Relaxed structures from a DFT study of a free-standing 1.21 nm diameter [2-1-10] nanowire of MoP (P-6m2); 26 atoms per repeat

They can include metastable forms, forms that only their symmetry keeps from distorting, and reference structures, such as a clean host or a free molecule. Many lattices were held, and may come from another functional.

A wire (13 Mo and 13 P atoms, spin-polarized), relaxed in r2SCAN:
26
Lattice="3.2359 0 0 0 22.7 0 0 -11.35 19.6588" pbc="T F F"
Mo 0 4.823 5.406
Mo 0 8.164 5.508
P 1.618 6.464 5.956
P 1.618 3.136 6.063
P 1.618 9.87 6.162
Mo 1.618 4.855 7.885
Mo 1.618 8.017 7.903
Mo 1.618 1.722 8.062
Mo 1.618 11.121 8.311
P 0 0.168 8.845
P 0 3.284 8.896
P 0 6.434 8.869
P 0 9.562 8.852
Mo 0 11.103 10.555
Mo 0 1.658 10.768
Mo 0 4.86 10.756
Mo 0 8.033 10.753
P 1.618 6.456 11.634
P 1.618 3.309 11.668
P 1.618 9.754 11.748
P 1.618 0.138 11.817
Mo 1.618 1.821 13.431
Mo 1.618 7.996 13.363
Mo 1.618 4.905 13.51
P 0 3.268 14.437
P 0 6.626 14.408
